| Crystal | Case | Theory | Remark | Result |
|---|---|---|---|---|
| mono-F-terminated Si(111), one F per top-layer Si | etch step (*Si)SiF3 + *Si-F → *Si + *Si + SiF4(g) (SiF4 leaving, with a neighbour's F; once the site has reacted with 2 F2), 1.15 nm² supercell | r2SCAN+rVV10 | this method missed its lab check on desorption; an adsorbed atom starts beneath the surface | overall reaction energy to the desorbed products 0.04 eV; desorption energy of the product molecule 0.34 eV |
| gas-phase dissociative ionization e⁻ + PMe2Ph → PMePh + CH3⁺ + 2 e⁻ | - | r2SCAN-D4//ωB97X-D3(BJ) | not checked against measurements | E_th (thermochemical, 0 K) 12.79 eV |